Simulation summary

ωB97M-V//ωB97X-D3(BJ) gives gaseous OsO2F2⁻ (anion of: difluorodioxoosmium) a ground-state spin multiplicity of 2. HSE06 predicts that a germanium atom occupying a silicon lattice site next to an oxygen vacancy (Ge_Si–V_O) in alpha-quartz SiO2 (space group P3221) (charge +1, spin 1/2, about C1 symmetry, nucleus: O with 1 Si at 1.61 Å and 1 Ge at 1.75 Å, 1.75 Å from the atom with the most spin, the highest in isotropic coupling's size of 3 such) (remark: this charge is never the stable one) has an isotropic ¹⁷O hyperfine coupling a of -93.6 MHz, an axial ¹⁷O hyperfine coupling b (A∥ = a + 2b) of -13.9 MHz, a quadrupole coupling eQVzz/h of ¹⁷O of -6.50 MHz, a field-gradient asymmetry η of 0.26, a net spin on the atom (in its Voronoi cell) of 0.086 electrons and a net s spin on the atom (in its PAW sphere) of 0.011 electrons. rev-vdW-DF2//r2SCAN+rVV10 gives the reaction NH3(g) → N(surface) + 3/2 H2(g) on initially clean Cu(110) after adsorption of 8.4 N atoms per nm² (0.72 nm² cell) (remark: r2SCAN+rVV10 missed its lab check; a rebuilt layer, which a real surface needn't reach) a mean reaction energy (from zero up to this coverage) of 1.44 eV. RPBE ΔSCF on r2SCAN+rVV10 geometries predicts that a Si atom (bonded to N of the surface) of reacted SiCl4 (split into Si (on N) and 4 × Cl (on Ta)) on clean cubic TaN(100) in a distorted geometry (coverage 0.65 per nm²) (remark: its lab check passed, but had no case like this; the thin slab distorts; the surface is metastable, as it has a lower form; the slab is probably too thin, so it may be 0.4 eV off; other products may be lower) has a core-level Si 2p3/2 binding energy (from the Fermi level, calibrated to one measured line) of 101.23 eV. r2SCAN+rVV10 gives polar orthorhombic Hf0.5Zr0.5O2 (space group 29) with cation-site Sr at 6.25% and compensating O vacancies on 3.12% of the O sublattice (stress-free, one quasi-random Hf15Zr15Sr2O62 cell) a volume per cation site of 34.02 Å³ and a mean polar displacement of the anions from their fluorite sites of 0.277 Å. HSE06 ΔSCF on r2SCAN+rVV10 geometries predicts that an N atom (bonded to 2 C and Si) of intact adsorbed SiH(NMe2)3 on bare a-InGaZnO4 surface (coverage 0.86 per nm²) (remark: its lab check passed, but had no case like this; one small patch, and a learned potential made the glass; at best metastable, as a reacted form is lower; a bond of the surface opens) has a core-level N 1s binding energy (from the vacuum level of the adsorbate-free surface, calibrated to one measured line) of 404.22 eV. PBE0-D3(BJ)//ωB97X-D3(BJ) predicts that the gas-phase ion-pair formation e⁻ + Ni(C2Me2)(CO)3 → Ni(CO)3⁻ + MeC≡CMe⁺ + e⁻ (C2Me2: 2-butyne) (remark: not checked against measurements; the double hybrid and the other functionals disagree) has a thermochemical threshold energy at 0 K of 8.49 eV. r2SCAN+rVV10 predicts that the reaction ZrBr3* + F* → Zr vacancy + ZrFBr3(g) at a top Zr atom (originally bonded to already come out onto the surface, 6.4 Å from its site, and has 6 F) on surface-fluorinated monoclinic ZrO2(-111) (F coverage: 18.0 atoms/nm²) (in a rebuilt form of the surface, 1.33 nm² cell) (remark: not checked against measurements; a state may be metastable; the surface has many rebuilt forms, and lower ones may exist; the surface is metastable, as it has a lower form) has a desorption energy of the etch product of 2.37 eV. CCSD(T)//ωB97X-D3(BJ) predicts that the Si(NH2)3 + F⁻ channel of DEA to gaseous SiF(NH2)3 (remark: not checked against measurements) has a thermochemical threshold energy at 0 K of 3.75 eV. r2SCAN+rVV10 predicts that AlN(10-10) slab, initially bare, with H surface coverage of 2.2 atoms per square nanometre (0.93 nm² cell) has a highest occupied level of the slab's upper half (relative to vacuum) of -5.93 eV and a lowest unoccupied level of the slab's upper half (relative to vacuum) of -2.57 eV. r2SCAN+rVV10 predicts that a zero-bias junction of FE Hf0.5Zr0.5O2(001) (Pca2_1) with O-terminated IrO2(100) on both sides (8 cation planes thick, ordered alloy, rutile IrO2 strained to fit the film, abrupt single-domain model, polarization counted from cubic fluorite, polarized from bottom to top, with one O moved from the film's outermost layer into the electrode at the top interface, one per 79 Å², neutral cell, planes counted from the interface that the polarization points away from) (remark: not checked against measurements; an electrode reconstructed; the film became distorted at an interface) has a mean cation Bader charge in cation plane 1 of 2.65 e, a mean cation Bader charge in cation plane 2 of 2.67 e, a mean cation Bader charge in cation plane 3 of 2.67 e, a mean cation Bader charge in cation plane 4 of 2.67 e, a mean cation Bader charge in cation plane 5 of 2.67 e and a mean cation Bader charge in cation plane 6 of 2.67 e. ωB97X-D3(BJ) predicts that the initial complex formed between RuCl4 and NH3 in the gas phase before the oxidative-addition step that yields RuH(NH2)Cl4 (singlet) (remark: a ground state's spin is unsure) has an entropy at 298 K and 1 bar relative to the separated reactants of -146.6 J/(mol K).